Simulation summary

DFT-PBE gives monoclinic Ca6AuMg (100) (C2/m) (5.9 Å thick layer) an average distance from each atom to its closest neighbor of 3.145 Å, a z_max − z_min of the slab's atomic positions of 4.770 Å and a shortest nearest-neighbor distance of 3.007 Å.
DFT-PBEsol gives cubic TiCo (110) (Pm-3m) (4.2 Å thick layer) (remark: doubtful) an average distance from each atom to its closest neighbor of 2.358 Å, a z_max − z_min of the slab's atomic positions of 2.134 Å and a shortest nearest-neighbor distance of 2.358 Å.